When a (010)-oriented surface of CdSn5Se6 (C2/m) (18.8 Å film) is calculated with GGA-PBEsol, the surface energy is 0.38 J/m².
When a (110)-oriented surface of La2H5 (I41/amd) (9.7 Å film) is calculated with MS1 (remark: doubtful: it includes the strain energy of another functional's geometry), the surface energy is 0.78 J/m².
We ran PET-MAD-S 1.6 (machine-learned potential) on a (001)-oriented surface of RbInPo (Cmcm) (5.5 Å film) and found that its surface energy is 0.30 J/m².
We ran GGA-PBEsol on a (11-20)-oriented surface of Ti3NbC2N2 (R3m) (6.1 Å film) and found that its surface energy is 3.28 J/m².